Calculated properties

atomic N on the Si-terminated ZrSi2(021) surface, axes c < a < b, the most weakly bound atom of an adsorbed layer of 9.8 N atoms/nm² (6 per cell), with the others left on the surface, most stable site by rev-vdW-DF2 (remark: the layer reconstructs the surface, and other reconstructions may be lower) -> N height above the topmost atoms of the clean surface -0.31 angstrom, nearest-neighbor N–Si distance 1.70 angstrom, nearest-neighbor N–Zr distance 2.18 angstrom, minimum separation between this N and the remaining N adatoms 2.89 angstrom, Bader net atomic charge Q(N) -2.01 e
gaseous SbMe2(OSiMe3), name: dimethyl(trimethylsiloxo)antimony by ωB97M-V//ωB97X-D3(BJ) -> E(cation//cation) − E(cation//neutral) -0.52 eV
reaction Co(acac)2* → Co(CH3C(O)CHC(CH2)O)(acac)* + H* on Co/Si-terminated CoSi(100) precovered with 5.1 CH3 per nm², 1.56 nm² cell, acac: acetylacetonate by harmonic transition-state theory on rev-vdW-DF2 (remark: this method missed its lab check on clean surfaces' barriers; may be too fast, as any rise to the separated fragments isn't counted) -> log10 of the rate constant of the forward reaction in s⁻¹ at 200 °C 1.5, log10 of the rate constant of the forward reaction in s⁻¹ at 300 °C 3.0, log10 of the rate constant of the forward reaction in s⁻¹ at 400 °C 4.1
amorphous Si2N2O, reaction Si-N + CH3OH → Si-OCH3 + H-N of one molecule with one Si-N bond, at one 1.69 Å bond picked as typical, with the attacked Si bonded to 1 O and 3 N, and the leaving N to 3 Si at angles of 90° and 156° to the bond by PBE0-D3(BJ) on r²SCAN+rVV10 geometries (remark: not checked against measurements; a learned potential made the glass; other bonds change too) -> energy of the pre-reaction complex relative to the gas-phase molecule and the bare glass 1.29 eV
α-aluminum(III) oxide [R-3c, no. 167], bismuth at the aluminum position, net spin 0 μB at charge +2 and 1 μB at charge +1 by DFT-HSE06 (remark: such values missed their lab check) -> Franck–Condon relaxation energy in charge state +2 after a vertical transition from charge state +1 1.37 eV, dimensionless Huang–Rhys coupling constant S for the defect relaxing in charge state +2 from its charge +1 geometry 30, effective harmonic phonon energy of the q = +2 potential energy curve in the +2/+1 configuration coordinate diagram 36 meV, Franck–Condon relaxation energy in charge state +1 after a vertical transition from charge state +2 1.55 eV, dimensionless Huang–Rhys coupling constant S for the defect relaxing in charge state +1 from its charge +2 geometry 35, effective harmonic phonon energy of the q = +1 potential energy curve in the +2/+1 configuration coordinate diagram 37 meV
clean Al(111) surface, C atom (in C6MoO5; bonded to Mo, and to 3 Al of the surface) of reacted Mo(CO)6 (split into C6MoO5 (on Al) and O (on Al)), coverage 0.91 per nm² by RPBE ΔSCF on r²SCAN+rVV10 geometries (remark: its lab check passed, but had no case like this; other products may be lower) -> C 1s BE (vs. EF, one-point calibration to experiment) 281.57 eV
α-phase Ga2O3 (space group R-3c) with 2.08% of the O atoms replaced by F (1.3×10²¹ cm⁻³), periodic array of neutral dopants, at the undoped r2SCAN lattice, no spin-orbit coupling by TASK on r²SCAN geometries (remark: not checked against measurements) -> dopant-induced VB edge shift (host-core reference) -0.043 eV, unfolded spectral weight of the valence band maximum 95 %, F character of the VBM 0.1 %, ΔEC on doping (host-core aligned) -0.119 eV, remaining spectral weight at the bottom of the conduction band 99 %, F character at the bottom of the conduction band 0.5 %
zincblende zinc monoselenide [F-43m, no. 216], gold at the zinc position, charge -1, atom: Se with 3 Zn at 2.41 Å and 1 Au at 2.58 Å, 2.6 Å from the defect by DFT-r2SCAN -> ground-state Bader charge of Se -0.69 e, change in Se Bader charge relative to the perfect crystal 0.11 e
gaseous ZnCl(OiPr), name: chloro(isopropoxo)zinc by G0W0@ωB97X-D3(BJ)//ωB97X-D3(BJ) (remark: not checked against measurements) -> ionization energy of occupied level 14, counted from the highest, degenerate levels grouped 19.7 eV, ionization energy of occupied level 15, counted from the highest, degenerate levels grouped 22.8 eV, ionization energy of occupied level 16, counted from the highest, degenerate levels grouped 24.6 eV, ionization energy of occupied level 17, counted from the highest, degenerate levels grouped 24.7 eV, ionization energy of occupied level 18, counted from the highest, degenerate levels grouped 30.1 eV
cubic yttrium sesquioxide, zinc at the yttrium position, on the Y site with 6 O neighbours at a mean 2.28 Å, net spin 0 μB at charge -1 and 1 μB at charge -2 by DFT-HSE06 (remark: it has rearranged away from the named sites; one charge is never the lowest (negative U); the host also self-traps holes; such energies were too low in their lab check) -> vertical luminescence energy for valence-band hole capture, initial defect charge -2 3.81 eV
the reaction Al(iPr-amd)(C2H5)2* → Al(C2H5)2* + iPr-amd* on Al/Cu-terminated η2-CuAl(001) (axes b < c < a), iPr-amd: N,N'-diisopropylacetamidinate by harmonic transition-state theory on rev-vdW-DF2 (remark: this method missed its lab check on barriers) -> log10 of the rate constant of the forward reaction in s⁻¹ at 200 °C 13.0, log10 of the rate constant of the forward reaction in s⁻¹ at 300 °C 13.1, log10 of the rate constant of the forward reaction in s⁻¹ at 400 °C 13.1, log₁₀(k_−1/s⁻¹), reverse step, per site with θ = 1 for each reacting adsorbate, T = 300 °C 5.6, log10 of the reactive sticking probability at 300 °C 0.0
diffusion of Ge along the fcc Rh Σ5 (310)[001] symmetric tilt GB by DFT-r2SCAN (remark: this method missed its lab check; may depend on the cell's width) -> Ea along [001], with any defect formation energy included 1.83 eV, Ea along [1-30], with any defect formation energy included 1.77 eV, activation energy in the easiest direction minus the bulk value -1.31 eV, Qgb,min − Q_bulk + E_seg -1.92 eV
amorphous HfO2 with 6.7 OH per nm², then modified (added HCl: 0.8 per nm²), recoil ejection of HfCl from the surface, kick along the outward normal to the group HfCl as a whole, which has 6 Hf-O bonds to the surface and whose Hf lies 3.26 Å below the highest atom, 1.19 nm² cell at 0 K, one trajectory after a recoil of 20.41 eV, the departing fragment being the kicked atoms with any ligands that hung on them, less any that have broken away by r²SCAN molecular dynamics (remark: may be off, as the trajectory didn't conserve energy well; a learned potential made the glass) -> Δz of the departing fragment at 328.33 fs 6.51 angstrom
threefold-coordinated Si atom (two Si neighbors, one O neighbor, one dangling bond) near the substrate interface in Si(001)/SiO2/HfO2 model 2, 0.5 Å into the Si from interface 1, the upper (001) face of Si against SiO2, total charge 0, reaction: Si• + NH3 → Si-NH2 + H by r²SCAN + harmonic transition-state theory (remark: one path at one site in one model; the bonds that change differ from those named; the released atom ends up bonded, not free; only H's modes are counted; no tunnelling; not checked against measurements) -> reverse H/D kinetic isotope effect at 125 °C 2.5, reverse H/D kinetic isotope effect at 400 °C 1.8
bare Mo(110), O atom (bonded to H and C, and to Mo of the surface) of intact adsorbed 2,2,6,6-tetramethyl-3,5-heptanedione (enol), coverage 0.65 per nm² by r²SCAN on r²SCAN+rVV10 geometries -> Bader charge on O in the ground state -1.22 e, q_Bader(O) with the core hole (hole charge included) -0.82 e, extra electrons in the adsorbate's Bader volumes with the core hole relative to the ground state (overestimate of charge transfer) 0.64
the aqueous cleavage of the Si-O bond of SiF3-OSi(OH)3 (a cluster model of SiO2) by HF, 1 further explicit water, etchant at 1 mol/L, associative path by PBE0-D3(BJ)/SMD//B3LYP-D4 (remark: this method missed its lab check; the change with temperature is unreliable; rough, as its top isn't a saddle) -> log10(k_Eyring/s⁻¹) per bond at 80 °C with 1 mol/L etchant 5.8
cubic boron monoarsenide [F-43m, no. 216], vanadium at the boron position, in its lowest form at each charge by DFT-HSE06 (remark: not checked against measurements) -> ΔE_form at ε_vol = -1.5% (hydrostatic), q = -1, EF at VBM 164 meV, ΔE_form at ε_vol = +1.5% (hydrostatic), q = -1, EF at VBM -164 meV, ΔEf at -2% biaxial strain in the (001) plane, lowest-energy defect orientation, q = -1, EF = E_VBM 213 meV, change in defect formation energy at -1% strain under uniaxial stress along [110] for charge state -1, most favorable orientation, Fermi level at the VBM 6 meV, change in defect formation energy at +1% strain under uniaxial stress along [110] for charge state -1, most favorable orientation, Fermi level at the VBM -136 meV
SiH3CH3 adsorbed on silicon-terminated PtSi(011) (lattice axes b < a < c) with a precoverage of 5.1 F per nm², 1.58 nm² cell by optB88-vdW//rev-vdW-DF2 (remark: the same calculation in rev-vdW-DF2 missed its lab check on clean surfaces; it may split as it lands) -> Ead (negative = bound) -0.47 eV
ordered Hf0.5Zr0.5O2 [Pc, no. 7], aluminum-tantalum pair (Al_Hf–Ta_Hf), polar orthorhombic phase, Hf and Zr in alternate (001) planes, charge -1, spin 1/2, about C1 symmetry, nucleus: Ta with 7 O at 1.97 to 2.34 Å, part of the defect and with the most spin by PBEsol on HSE06 geometries -> Voronoi atomic spin population ρ 0.543 electrons
gaseous MgCl(SMe), name: chloro(methanethiolato)magnesium by binary-encounter-Bethe (BEB) theory on G0W0 levels//ωB97X-D3(BJ) (remark: this method missed its lab check) -> peak total electron-impact ionisation cross-section 13.7 Å²
CH2NC adsorbed on Si/Ti-terminated C54-TiSi2(131) (axes a < b < c) by r²SCAN+rVV10//rev-vdW-DF2 (remark: the same calculation in rev-vdW-DF2 missed its lab check) -> ΔEf (vs. CH4(g), NH3(g), H2(g)) 3.12 eV
AlN(0001), with three F for every four top Al atoms, after replacing 4.0 N per nm² by 3 F each, reaction N(surface) + 3 HF(g) → 3 F(surface) + NH3(g), 1.00 nm² cell by RPA@PBEsol//r²SCAN+rVV10 (remark: not checked against measurements; a rebuilt layer, which a real surface needn't reach; the polar slab has an unscreened field) -> average reaction energy from zero to this coverage -4.26 eV
a-SiO2 with 4.1 surface OH sites per nm², band of the bend of CH bonded to two C and Ru (the 3rd highest in wavenumber of 3 such; 5 modes per cell) at the reacting site before the step O-H* + O-Ru(EtCp)* → (O)2Ru* + EtCpH (earlier: Ru(EtCp)(dmpd) binds at O-H and loses dmpd as Hdmpd; dmpd = 2,4-dimethylpentadienyl), 1.5 nm² cell by DFT-PBEsol (remark: not checked against measurements; one small patch, and a learned potential made the glass) -> infrared intensity per cell for polarization perpendicular to the surface 7.4 km/mol
amorphous Si3N4 with 4.3 NH2 and 4.3 NH per nm², etch step (*N)2(*NH)Si(OH) + H2O(g) + H2O(g) → (*N)(*NH)Si(OH)2 + *NH + H2O(g) (H2O breaking the Si-N back bond (to *N), with a second H2O as the proton's relay), at the Si that starts bonded to O at 1.64, N at 1.71, N at 1.79 and N at 1.86 Å, whose 1.86 Å bond breaks, 1.16 nm² cell by r²SCAN+rVV10 (remark: its edge-sharing tetrahedra may be unusually reactive; one patch of a glass that a learned potential made; one site of one small amorphous model; the surface is metastable, as it has a lower form) -> interatomic distance between the newly bonded Si and O atoms in the product 1.66 angstrom, interatomic distance between the newly bonded N and H atoms in the product 1.02 angstrom